Calculated properties

At the r2SCAN level, the point defect Ca_Si in β-Si3N4 (P63/m, no. 176) (remark: this charge state isn't settled) shows a d_min(Ca–N), q = +1 of 2.26 Å and a Ca off-site displacement, q = +1 of 2.26 Å.
According to HSE06, Ca on Al's site in wurtzite AlN (P63mc) has a d_min(Ca–N), q = +1 of 2.15 Å, a Ca off-site displacement, q = +1 of 0.15 Å, a d_min(Ca–N), q = 0 of 2.16 Å, a Ca off-site displacement, q = 0 of 0.14 Å, a d_min(Ca–N), q = -1 of 2.17 Å and a Ca off-site displacement, q = -1 of 0.05 Å.